the 180° domain wall on (010) in polar orthorhombic (Pca21) Hf0.5Zr0.5O2, with the tetragonal pattern reversed and the polar layers in register, which is locally Pbca, cations ordered in planes that alternate along c, at -3% biaxial strain across the polar axis by r2SCAN (remark: not checked against measurements; a lower form on the path isn't counted) -> domain wall formation energy per unit area -81.8 mJ/m², wall-migration energy barrier for a single step of the entire wall, with O moving across the cation plane 167.8 mJ/m²
the 180° domain wall on (010) in polar orthorhombic (Pca21) ZrO2, with the tetragonal pattern kept and the polar layers in register, strained across the polar axis by 0% along a and +3% along b by PBEsol (remark: not checked against measurements) -> domain wall formation energy per unit area 253.4 mJ/m², barrier to translate the whole wall by one step with each O remaining in its original cation tetrahedron 21.8 mJ/m², change in polarization across the wall, with oxygen staying in its cation tetrahedron 99.2 μC/cm²